First-principles data

Formula  Symmetry  System  Theory  Remark  Work function [eV]
In2CoNiSb2 (indium cobalt nickel antimonide)  -  (11-20)-oriented film, thickness ≈ 9 Å, indexed as {110} in the underlying cubic cell, Au substituted for the outermost Co  WC  -  4.24
CaNi2In2  C2/m  (010) surface, 9.9 Å film  HSE12s  -  3.73
Ta-Co-Cu compound Ta2Co3Cu3  Cm, monoclinic  (010) face, 3.6 Å thick film  DFT-HSE06  doubtful  4.01
Nb-Al compound Nb2Al3  C2/m, monoclinic  (100) face, 10.4 Å thick film  DFT-PBEsol  -  4.12
Hf6AgSb2 (hafnium silver antimonide)  -  (10-10)-oriented film, thickness t ≈ 13 Å (ordered-cell indices)  DFT-PBEsol  -  4.06
Sr-Mg-Rh compound SrMg2Rh2  P4/mbm, tetragonal  (100) face, 11.6 Å thick film  DFT-HSE06  -  3.77
Zr-Pt-Zn compound ZrPtZn2  F-43m, cubic  (110) face, 8.9 Å thick film  DFT (LDA)  -  3.96
Sr2NbO4 (strontium niobium oxide)  I4/mmm, tetragonal  (100) face, 8.0 Å thick film  DFT-PBEsol  -  1.96
Y-Pt-Cu compound YPt2Cu2  I4/mmm, tetragonal  (100) face, 3.7 Å thick film  DFT-r2SCAN  -  4.14
Ba2NbO4  I4/mmm  (001) surface, 19.8 Å film  DFT-PBEsol  -  1.95
TaMo2C  P63/mmc  (11-20) surface, 4.5 Å film  DFT-r2SCAN  -  3.92
Sr-In-Ga compound Sr4In2Ga  -  (10-11)-oriented film, film thickness ~14 Å, plane indexed on the ordered lattice, Ca replacing the outermost Sr atoms  DFT-PBEsol  -  3.08
LaPd6Te2 (lanthanum palladium telluride)  I4mm, tetragonal  (100) face, 8.2 Å thick film  DFT-HSE06  -  4.22
Au8Ag3In2  Cmmm  (110) surface, 21.0 Å film  DFT-r2SCAN  -  4.56
Ti-Nb compound Ti7Nb3  C2/m, monoclinic  (110) face, 13.0 Å thick film  DFT-HSE06  -  3.88
Pt-Ni compound Pt8Ni  I4/mmm, tetragonal  (100) face, 8.2 Å thick film  GAM  doubtful  5.07
Ti-Pt compound Ti3Pt5  P4/mmm, tetragonal  (110) face, 11.7 Å thick film  optPBE-vdW  -  4.77
CsCl-type TiRu  -  (110) face, 12.9 Å thick film  DFT-r2SCAN  -  4.52
Ga2S2Te  -  As atom occupying a Te lattice site in a sheet, 1/12 substitution  rev-vdW-DF2  -  5.28
LiScIrSb (lithium scandium iridium antimonide)  F-43m, cubic  (110) face, 6.8 Å thick film  DFT-PBEsol  -  2.79
Hf2CBi  P63/mmc, hexagonal  (11-20) face, 8.5 Å thick film  DFT-HSE06  -  4.13
Ca-In-Bi compound CaIn3Bi2  C2/c, monoclinic  (001) face, 17.9 Å thick film  DFT-PBEsol  doubtful: the cells may differ in a second way, such as a distortion that only some of them made, so their differences needn't come from the stated change  4.00
Ba2Ag2Sn  -  (010) film, about 13 Å thick (on the ordered crystal's own axes), with Au for the outermost Ag  DFT-HSE06  -  2.79
TlInF3  I4/mmm  (101) surface, 12.7 Å film  r²SCAN+rVV10  doubtful  4.40
Pd2AuCu2  C2/m  (001) surface, 12.9 Å film  WC  -  4.62
TaNbGe (tantalum niobium germanide)  Pnma, orthorhombic  (001) face, 8.4 Å thick film  DFT-PBEsol  -  4.39
Au3Cu3Ga  P63/m  (10-10) surface, 12.5 Å film  rMS-RPBEl  -  4.62
SnGe (tin germanide)  P63/mmc, hexagonal  (0001) face, 14.1 Å slab, dangling bonds saturated with H  optB88-vdW  -  4.33
V-W-Pd compound VWPd4  P4/mmm, tetragonal  (101) face, 10.6 Å thick film  N12  -  4.24
HfCoNiIn  F-43m  (110) surface, 6.6 Å film  DFT-HSE06  doubtful  4.22
SrPdAs (strontium palladium arsenide)  P63/mmc, hexagonal  (11-20) face, 8.5 Å thick film  DFT-HSE06  -  3.77
YbCr2Si2 (ytterbium chromium silicide)  I4/mmm, tetragonal  (100) face, 5.6 Å thick film  PBEsol+SOC  doubtful  4.02